| Compound | Symmetry | System | Method | Remark | Result |
|---|---|---|---|---|---|
| tetragonal CaRhAl$_{5}$ | No. 123 | - | DFT (LDA) | - | formation energy -0.51 eV per atom |
| orthorhombic Y$_{2}$B$_{3}$C | No. 44 | - | DFT (r2SCAN) | - | mean distance from C to its 3 nearest neighbours 1.808 Å |
| Sc2AsS | R-3m | - | TM | - | volume 18.9 Å³ per atom |
| monoclinic Mn$_{2}$BiS | No. 12 | - | HSEsol | - | density of states within about 0.4 eV of the Fermi level 0.212 states/eV per atom; spin polarisation near the Fermi level -7.19 %; largest spin moment on one atom 4.521 μB |
| W2TiCr3 | Amm2 | - | DFT (r2SCAN) | - | formation energy 0.16 eV per atom |
| orthorhombic Mg$_{2}$ZnCdPt$_{2}$O$_{8}$ | No. 44 | - | DFT (PBEsol) | - | longitudinal speed of sound in a polycrystal 5.258 km/s; transverse speed of sound in a polycrystal 2.528 km/s; elastic Debye temperature 374.2 K |
| rhombohedral RbCoF$_{6}$ | No. 166 | with the lattice vectors of RbIrF$_{6}$ | DFT (r2SCAN) | without LO-TO splitting | highest zone-center phonon 671 cm⁻¹ |
| cubic ZrNbMoCu | No. 216 | - | hybrid DFT (HSE06) | - | lowest optical phonon at the zone centre (negative if imaginary) 158.1 cm⁻¹ |
| monoclinic Ir$_{5}$RhSi$_{4}$ | No. 12 | - | DFT (PBEsol) | - | density of states within about 0.2 eV of the Fermi level 0.223 states/eV per atom |
| monoclinic CsRb$_{3}$AuICl$_{2}$ | No. 6 | - | DFT (r2SCAN) | - | formation energy -1.63 eV per atom |
| TiZrSnS6 | Cm | -0.8% biaxial strain in the (001) plane | r2SCAN+D3(BJ) | - | lattice constant a 13.08 Å; lattice constant b 3.553 Å; lattice constant c 8.696 Å; density 3.834 g/cm³; mean distance to the nearest neighbour 2.468 Å; shortest distance from Sn to its first shell of neighbours 2.519 Å |
| hexagonal Rb$_{2}$CdZnP$_{2}$ | No. 187 | - | DFT (LDA) | - | formation energy -0.38 eV per atom |
| SnGeSi6 | P3m1 | - | PET-MAD-S 1.6 (machine-learned potential) | - | formation energy 0.10 eV per atom |
| KPtO6I | P312 | - | DFT (LDA) | - | elastic constant C13 32.62 GPa; elastic constant C33 47.82 GPa; elastic constant C44 22.50 GPa; Poisson's ratio (Hill average) 0.300; longitudinal speed of sound in a polycrystal 4.279 km/s; transverse speed of sound in a polycrystal 2.287 km/s |
| orthorhombic Ta$_{4}$Au | No. 69 | - | hybrid DFT (HSE06) | - | density of states within about 0.4 eV of the Fermi level 0.736 states/eV per atom |
| Li2SnGeSe2S2 | Fmm2 | - | PET-OMAD-S (machine-learned potential) | - | formation energy -0.73 eV per atom |